## bare TiN(100), reaction Ru(EtCp)2 → C14H17Ru* + H* (by C-H scission, on the surface's metal atoms; Ru(EtCp)2 = bis(ethylcyclopentadienyl)ruthenium) at a full inhibitor layer of octylphosphonic acid (bound by OctPO3H2 → PC8H18O3* + ½ H2; 5.0 per nm²), 1.78 nm² cell, gas at 10 Pa
transition-state theory on optB88-vdW//r²SCAN+rVV10 results
remark: not checked against measurements; from a constrained structure, not a true saddle; its electronic state is in doubt; the final products' energy is unknown; with estimated vibrations
log10 of the net rate per site in s⁻¹, ignoring competing reactions (150 °C): -32.4
log10 of the net rate per site in s⁻¹, ignoring competing reactions (250 °C): -26.4
log10 of the net rate per site in s⁻¹, ignoring competing reactions (350 °C): -22.3

## bare Ru(0001), reaction [C4H12O3Si]* + Ru(tmm)(CO)3 → [C4H12O3Si]Ru(tmm)(CO)2* + CO (Ru(tmm)(CO)3 = tricarbonyl(trimethylenemethane)ruthenium) at a full inhibitor layer of butyltrihydroxysilane (bound by Si(nBu)(OH)3 → SiC4H11O3* + ½ H2; 5.1 per nm²), 1.57 nm² cell, gas at 10 Pa
transition-state theory on r²SCAN+rVV10 results
remark: not checked against measurements; from a constrained structure, not a true saddle; the final products' energy is unknown; with estimated vibrations
log10 of the net rate per site in s⁻¹, ignoring competing reactions (150 °C): -52.8
log10 of the net rate per site in s⁻¹, ignoring competing reactions (250 °C): -43.0
log10 of the net rate per site in s⁻¹, ignoring competing reactions (350 °C): -36.3

## amorphous HfO2 with 6.7 OH per nm², reaction OctSH → C8H17S* + H* (by S-H scission; OctSH = 1-octanethiol), 2.39 nm² cell, gas at 10 Pa
transition-state theory on rev-vdW-DF2//r²SCAN+rVV10 results
remark: this method missed its lab check on sticking probabilities; one patch of a glass that a learned potential made; the product can fall back, so it assumes a further step that takes 1 s; the product is barely a minimum; with estimated vibrations
log10 of the net rate per site in s⁻¹, ignoring competing reactions (150 °C): -5.9
log10 of the net rate per site in s⁻¹, ignoring competing reactions (250 °C): -7.9
log10 of the net rate per site in s⁻¹, ignoring competing reactions (350 °C): -9.2
log10 of the net rate per site in s⁻¹, ignoring competing reactions (450 °C): -10.2

## amorphous SiO2 surface with an OH density of 4.1 nm⁻², reaction O-H* + Ta(NtBu)(NMe2)3 → O-Ta(NHtBu)(NMe2)3* (Ta(NtBu)(NMe2)3 = (tert-butylimido)tris(dimethylamido)tantalum) at a full inhibitor layer of (dimethylamino)trimethylsilane (bound by SiMe3(NMe2) + H* → SiC3H9* + C2H7N; 2.8 per nm²), less one molecule per cell,, surface cell area 1.45 nm², p = 10 Pa
transition-state theory on HSE06-D3(BJ)//r²SCAN+rVV10 results
remark: not checked against measurements; one patch of a glass that a learned potential made; the product can fall back, so it assumes a further step that takes 1 s; the slab has a lower form; with estimated vibrations
log10 of the net rate per site in s⁻¹, ignoring competing reactions (150 °C): -4.9
log10 of the net rate per site in s⁻¹, ignoring competing reactions (250 °C): -7.3
log10 of the net rate per site in s⁻¹, ignoring competing reactions (350 °C): -8.9

## clean W(110), reaction [C4H9S]* + Hf(MeCp)2Me(OMe) → Me* + [C4H9S]Hf(MeCp)2(OMe) (Hf(MeCp)2Me(OMe) = methoxo(methyl)bis(methylcyclopentadienyl)hafnium) at a full inhibitor layer of butanethiol (bound by BuSH → C4H9S* + ½ H2; 6.1 per nm²), less one molecule per cell,, surface cell area 1.48 nm², p = 10 Pa
transition-state theory on rev-vdW-DF2//r²SCAN+rVV10 results
remark: not checked against measurements; from a constrained structure, not a true saddle; the final products' energy is unknown; the reference layer relaxed to a lower form; with estimated vibrations
log10 of the net rate per site in s⁻¹, ignoring competing reactions (150 °C): -62.4
log10 of the net rate per site in s⁻¹, ignoring competing reactions (250 °C): -51.5
log10 of the net rate per site in s⁻¹, ignoring competing reactions (350 °C): -44.0

## hydroxylated monoclinic ZrO2(-111), with 4.5 bridging OH per nm², carrying the product of Ru(C6H6)(chd) → Ru(C6H6)* + chd, reaction Ru(C6H6)* + H2 → RuH(C6H6·H)*, surface cell area 1.33 nm², p = 10 Pa
transition-state theory on HSE06-D3(BJ)//r²SCAN+rVV10 results
remark: not checked against measurements; a lower path may exist; the path runs on past a lower product; the product can fall back, so it assumes a further step that takes 1 s; with estimated vibrations
log10 of the net rate per site in s⁻¹, ignoring competing reactions (150 °C): -7.6
log10 of the net rate per site in s⁻¹, ignoring competing reactions (250 °C): -8.3
log10 of the net rate per site in s⁻¹, ignoring competing reactions (350 °C): -8.8
log10 of the net rate per site in s⁻¹, ignoring competing reactions (450 °C): -9.1

## clean Cu(111), reaction HfCp(NMe2)3 → C11H22HfN3* + H* (by C-H scission; HfCp(NMe2)3 = (cyclopentadienyl)tris(dimethylamido)hafnium) at a full inhibitor layer of butanoic acid (bound by nPrCOOH → C4H7O2* + ½ H2; 6.1 per nm²), surface cell area 1.48 nm², p = 10 Pa
transition-state theory on r²SCAN+rVV10 results
remark: not checked against measurements; a surface atom is drawn up, over an unknown barrier; from a constrained structure, not a true saddle; the final products' energy is unknown; the inhibitors move aside, over an unknown barrier; with estimated vibrations
log10 of the net rate per site in s⁻¹, ignoring competing reactions (150 °C): -40.7
log10 of the net rate per site in s⁻¹, ignoring competing reactions (250 °C): -33.5
log10 of the net rate per site in s⁻¹, ignoring competing reactions (350 °C): -28.5

## Cl/NH-terminated β-Si3N4(0001) (6.0 Cl nm⁻², 6.0 NH nm⁻²), reaction Cl* + MoF6 → F* + MoF5Cl, surface cell area 1.50 nm², p = 10 Pa
transition-state theory on HSE06-D3(BJ)//r²SCAN+rVV10 results
remark: r2SCAN+rVV10 missed its lab check on sticking probabilities; with estimated vibrations
log10 of the net rate per site in s⁻¹, ignoring competing reactions (150 °C): -20.3
log10 of the net rate per site in s⁻¹, ignoring competing reactions (250 °C): -16.5
log10 of the net rate per site in s⁻¹, ignoring competing reactions (350 °C): -13.9
log10 of the net rate per site in s⁻¹, ignoring competing reactions (450 °C): -12.0

## clean Mo(110), reaction Mo(PhEt)2 → Mo(PhEt)* + PhEt* (Mo(PhEt)2 = bis(ethylbenzene)molybdenum) at a full inhibitor layer of acetylacetone (enol) (bound by Hacac → C5H7O2* + ½ H2; 3.3 per nm²), less one molecule per cell,, surface cell area 1.54 nm², p = 10 Pa
transition-state theory on rev-vdW-DF2//r²SCAN+rVV10 results
remark: not checked against measurements; a by-product's leaving isn't counted; a spectator ligand has slipped on or left its metal; from a constrained structure, not a true saddle; other bonds change too; the top may be a constrained point on the way into the layer; with estimated vibrations
log10 of the net rate per site in s⁻¹, ignoring competing reactions (150 °C): -27.3
log10 of the net rate per site in s⁻¹, ignoring competing reactions (250 °C): -22.3
log10 of the net rate per site in s⁻¹, ignoring competing reactions (350 °C): -18.8

## Mo native oxide, modeled as a-MoO3 with 4.1 OH/nm², reaction [C4H10O3P]* + Ru(tmm)(CO)3 → [C4H10O3P]Ru(tmm)(CO)2* + CO (Ru(tmm)(CO)3 = tricarbonyl(trimethylenemethane)ruthenium) at a full inhibitor layer of butylphosphonic acid (bound by BuPO3H2 + OH* → PC4H10O3* + H2O; 3.4 per nm²), surface cell area 1.46 nm², p = 10 Pa
transition-state theory on HSE06-D3(BJ)//r²SCAN+rVV10 results
remark: not checked against measurements; an unconfirmed saddle; one patch of a glass that a learned potential made; with estimated vibrations
log10 of the net rate per site in s⁻¹, ignoring competing reactions (150 °C): -16.6
log10 of the net rate per site in s⁻¹, ignoring competing reactions (250 °C): -13.3
log10 of the net rate per site in s⁻¹, ignoring competing reactions (350 °C): -11.1